Computed values

Q: What does DFT-PBEsol give for TaOTe (space group Pmn21) (at 5 GPa)?
A: The a-axis length is 3.518 angstrom, the unit-cell edge length b is 5.226 angstrom, the length of lattice vector c is 5.542 angstrom, the density ρ is 10.58 g/cm^3, the average nearest-neighbor distance is 2.273 angstrom and the minimum distance from O to its nearest neighbors is 2.032 angstrom.

Q: What does DFT-PBE give for ZrSiN2O (space group Cm)?
A: The electron effective mass m* is 1.28 m_e.

Task: estimate the r2SCAN+rVV10 result for alpha-LiFeO2-type LiInO2 (ε_biax = +1.5% in the (001) plane).
Answer: atomic volume 10.9 A^3/atom

Q: What does DFT-PBE give for Ni3Cu3Sn2 (space group Pm) (ε_biax = +3% in the (001) plane)?
A: The longest Sn bond length in the first coordination shell is 2.847 angstrom and the strain component in the direction normal to (001) is -2.732 %.